Calculated properties

r2SCAN with HSE06 band edges + a polaron self-interaction correction run on InAl3As4 (space group P-43m, #215), K_Al defect, an ordered alloy, in the growth that favours it most, with chemical potentials relative to the elements of -1.18 eV for K and -1.1 eV for Al (remark: not converged with the cell's size; not checked against measurements) finished: defect formation energy at the valence band maximum (q = -1) = 4.26 eV, formation energy (EF = Eg/2) = 3.19 eV